Computed values

Crystal	Space group	System	Functional	Remark	Substitution energy [eV]
La2Ag4ZnAl3	C222	Si substituting for Al (4-fold site), 1 in 9	HSE06	-	-0.02
EuBi2O4Br	P4/mmm	substitutional Ca impurity at the Eu site, substitution level 1/4	SevenNet-0 (machine-learned potential)	-	1.08
Al3PAsSb	C222_1	substitutional Mg impurity at the Al site (next to 2 P and 2 Sb), substitution level 1/12	r²SCAN+rVV10	doubtful: it includes the strain energy of another functional's geometry	0.80
Mo3S4	R-3	Se substituting for S (3-fold site), 1 in 16	PET-OMat-S (machine-learned potential)	-	0.24
InGa5Sb6	R3	substitutional As impurity at the Sb site (site 4 of 4), substitution level 1/24	r2SCAN	-	-0.11
Ca4PdO6	R-3c	substitutional Mg impurity at the Ca site (6-fold site), substitution level 1/16	PBEsol	-	0.68
ScCu5	F-43m	substitutional Ta impurity at the Sc site, substitution level 1/4	HSE06	-	1.85
MnSb2S4	P-1	substitutional Br impurity at the S site (site 2 of 4), substitution level 1/16	TM	not the ground state; doubtful: it includes the strain energy of another functional's geometry	0.66
TaNbRu5Co	P4/mmm	substitutional Ni impurity at the Co site, substitution level 1/4	PBEsol	-	-0.27
TiPt3Te8	P-3m1	substitutional Rh impurity at the Pt site (site 1 of 2), substitution level 1/12	optB88-vdW	doubtful: it includes the strain energy of another functional's geometry	-0.09
ordered Cd0.75Zn0.25S	P3m1	substitutional Cu impurity at the Zn site (site 1 of 2), substitution level 1/6	r²SCAN+rVV10	doubtful: it includes the strain energy of another functional's geometry	1.97
ordered Hf0.75Zr0.25S1.75Te0.25	P3m1	substitutional Se impurity at the S site (site 4 of 7), substitution level 1/28	optB88-vdW	doubtful: it includes the strain energy of another functional's geometry	0.65
NbMo4	I4/m	Zr substituting for Nb, 1 in 5	HSE06	doubtful: it includes the strain energy of another functional's geometry	0.48
cesium nickel fluoride (CsNiF3)	R3m	substitutional Co impurity at the Ni site (site 1 of 2), substitution level 1/6	r2SCAN	-	0.21
In2GaP2Sb	Imm2	substitutional Si impurity at the Ga site, substitution level 1/5	r2SCAN	doubtful	1.55
Pb4Sn3S2Te5	P1	substitutional Al impurity at the Sn site (next to 3 S and 3 Te), substitution level 1/6	mBEEF	doubtful: it includes the strain energy of another functional's geometry	-0.35